Crystal & Symmetry & Case & Theory & Remark & Result \\
\hline
triclinic CrNb$_8$Mo$_3$O$_{32}$(010) & P1 & spin-restricted & r²SCAN & may be polar & surface formation energy 0.7 J m⁻² \\
tetragonal HfNi$_2$B$_2$(112) & I4/mmm & - & the study of adsorption in HSE06+D4 (starting from r²SCAN's structures) & - & E$_{ads}$(H) from HSE06+D4 -0.86 eV; E$_{ads}$(S) from HSE06+D4 -2.28 eV; E$_{ads}$(H) − E$_{ads}$(S) (HSE06+D4) 1.42 eV \\
monoclinic ZrSnO$_4$(110) & P2/c & - & r²SCAN+rVV10 & - & surface formation energy 1.6 J m⁻² \\
tetragonal Mn$_4$Fe$_3$Al & P4mm & - & r²SCAN & - & mean atomic volume 13 Å3/atom \\
monoclinic Hg$_3$In$_2$Se$_6$ & C2 & - & G0W0@r²SCAN (with r²SCAN's spin-orbit coupling added) & - & theoretical lowest direct G₀W₀ quasiparticle gap including SOC 1.11 eV; theoretical difference between the direct and fundamental band gaps (G0W0+SOC) 0.00 eV \\
hexagonal Sc$_4$InN$_3$(10-10) & P6$_3$/mmc & - & r²SCAN & - & adsorption energy of intact H$_2$ (r²SCAN) -0.21 eV \\
tetragonal Mg$_8$IrPd$_{40}$Sb$_7$ & I4/mmm & - & r²SCAN & - & theoretical energy band gap 0.0 eV \\
BaAg5 & P6/mmm & - & r²SCAN+rVV10 & - & total magnetic moment per atom 0.0 μB/atom \\
BaAu11Zn & C2/m & - & r²SCAN & - & theoretical energy band gap 0.0 eV \\
CaPb2 & I41/amd & - & r²SCAN+rVV10, for its lowest face & - & surface formation energy per unit area 0.52 J m⁻²; Φ 3.06 eV \\
orthorhombic Sr$_2$CuGeSi$_2$(111) & Fmmm & - & GGA-PBEsol & - & electron work function 3.2 eV \\
La6Sn3O2 & I4/mmm & - & r²SCAN & - & elastic shear modulus 32 GPa; modulus of elasticity 81 GPa \\